TaNb2Cr2N5 in Imm2 was studied in HLE17, where its magnetic moment equals 0.64 μB per atom.